InNbO4 (P2/c), interstitial In (In_i)
functional: r²SCAN with HSE06 band edges
remark: further charges may be stable
classical activation barrier to radiationless hole capture at a centre of charge +1: 1.17 eV

LaScGe2O7 (C2)
functional: r²SCAN
root-mean-square displacement of La along one axis at 298 K: 0.080 Å
root-mean-square displacement of Sc along one axis at 298 K: 0.071 Å
root-mean-square displacement of Ge along one axis at 298 K: 0.067 Å
root-mean-square displacement of O along one axis at 298 K: 0.094 Å

FeSi-type RuSi (P213)
functional: r²SCAN
root-mean-square displacement of Ru along one axis at 0 K: 0.030 Å
root-mean-square displacement of Si along one axis at 0 K: 0.045 Å

HfZr5 (P6/mmm), neutral vacancy on the Hf sublattice (V_Hf), under hafnium-rich conditions
functional: r²SCAN
remark: ends as Zr on Hf's site beside a vacancy of Zr
formation enthalpy: 2.05 eV

C36H30N4 (P-1)
functional: r²SCAN+rVV10 shifted to the HSE06 gap
refractive index at a wavelength of 589 nm: 2.15

FeMo2O8(O2) (P-1)
functional: r²SCAN+rVV10 shifted to the HSE06 gap
index of refraction at 39° to the b-axis for a wavelength of 589 nm: 2.17
refractive index at 25° from [001] at a wavelength of 589 nm: 2.26
n (λ = 589 nm, E at 45° to a): 2.55

Sn5(BF4)F9 (P21/c), substitutional Be on the B site (Be_B), under the most favorable growth conditions for the defect
functional: r²SCAN+rVV10 with HSE06 band edges
formation energy with the Fermi level at midgap: 0.26 eV

Fe5B3 (I4/mcm)
functional: r²SCAN
smallest eigenvalue of the unscreened plasma frequency tensor: 4.22 eV
lowest volume plasmon energy Ep: 23.34 eV

Sn3TeSeS (P21/m)
functional: r²SCAN+SOC
remark: The undoped crystal's own electrons and holes change the coefficient by 10 μV/K or more up to 10¹⁹ per cm³ at 600 K and up to 10¹⁹ at 900 K, and the second set's often at heavier doping and lower temperature too. Those values, of which some even have their sign reversed, hang on the gap, and on giving electrons and holes the same relaxation time. r2SCAN usually makes a gap too narrow. HSE06 gives these bands a gap of 0.54 eV
Seebeck coefficient along the maximum-conductivity direction at zero doping and T = 900 K: 1 μV/K

CrRh6Zn5 (Cmmm)
functional: r²SCAN
Curie transition temperature: 65 K
mean-field critical temperature: 95 K
Curie-Weiss temperature θCW: 95 K

Sr6PtAu2 (P21/c)
functional: r²SCAN
Vzz at the Pt nucleus: -5.33 ×10²¹ V/m²
(Vxx − Vyy)/Vzz at the Pt site: 0.22
Vzz at the Au nucleus: -8.11 ×10²¹ V/m²
(Vxx − Vyy)/Vzz at the Au site: 0.49
Au NQCC (absolute value): 107 MHz
frequency of the uppermost Au NQR line: 55.7 MHz

Y2TiTe4 (C2/m)
functional: r²SCAN+SOC
orbital contribution to the Ti magnetic moment with spins oriented along [0.24 −0.12 1]: -0.017 Bohr magnetons
orbital contribution to the Ti magnetic moment with spins oriented along [1 −0.15 −0.07]: -0.031 Bohr magnetons

CaLa2PdPt2Sn3 (Amm2)
functional: r²SCAN
Vzz at the Pt nucleus: 42.7 ×10²¹ V/m²
(Vxx − Vyy)/Vzz at the Pt site: 0.09

HgRe2O8 (P-3)
functional: r²SCAN+rVV10
Re NQCC (absolute value): 166 MHz
frequency of the uppermost Re NQR line: 49.9 MHz

FeAgAl2 (P4/mmm)
functional: r²SCAN+SOC
magnetocrystalline anisotropy energy per unit volume: 0.092 MJ/m³
MAE: 0.032 meV per magnetic atom

Ba6Ag5Au (Cmmm), Mössbauer signal from 197Au nuclei
functional: r²SCAN
electric quadrupole splitting at the gold nucleus: 0.14 mm/s
Vzz at the Au nucleus: 1.21 ×10²¹ V/m²
(Vxx − Vyy)/Vzz at the Au site: 0.66

TiIrAl3 (Pm-3m)
functional: r²SCAN
remark: With all its spins parallel, the crystal lies 34 meV per spin above this order in r2SCAN, which is far more than in the model. So its spins don't follow the model, and none of these values can be relied on
Néel temperature TN: 90 K
mean-field critical temperature: 111 K
Curie-Weiss temperature θCW: 49 K
magnon band width: 145 meV
max. magnon speed: 39 km/s

cubic CdS(110)/cubic Bi2Sn2O7(110) heterojunction
functional: r²SCAN+rVV10 with HSE06 band edges
remark: this method missed its lab check
CBO (film − the substrate): -0.31 eV

NaCl(110) (rock salt type) with a Sn(100) overlayer
functional: r²SCAN+rVV10
equilibrium interface separation deq: 3.14 Å

strontianite (SrCO3) (Pnma), at 300 K
functional: r²SCAN
four-phonon scattering as a percentage of all scattering of heat-carrying phonons: 11
tunnelling contribution as a percentage of thermal conductivity: 7

Ga0.9375In0.0625N/Al0.625In0.375N heterostructure, pseudomorphic on Al0.625In0.375N(0001)
functional: HSE06+SOC
remark: this method failed a lab check: barrier for holes
VBO (first layer − the second layer): 0.229 eV

Cs2AgAuH6 (I4/mmm)
functional: r²SCAN
Vzz at the Au nucleus: 87.0 ×10²¹ V/m²
(Vxx − Vyy)/Vzz at the Au site: 0.00
Au NQCC (absolute value): 1151 MHz
frequency of the uppermost Au NQR line: 576 MHz

LiAgHgBr4 (Imma)
functional: r²SCAN+rVV10
Vzz at the Hg nucleus: 1.64 ×10²¹ V/m²
(Vxx − Vyy)/Vzz at the Hg site: 0.38
Hg NQCC (absolute value): 15.4 MHz
frequency of the uppermost Hg NQR line: 7.88 MHz

Ba4AuSn (C2/c), 197Au Mössbauer spectrum
functional: r²SCAN
electric quadrupole splitting at the gold nucleus: 3.14 mm/s
Vzz at the Au nucleus: 28.2 ×10²¹ V/m²
(Vxx − Vyy)/Vzz at the Au site: 0.56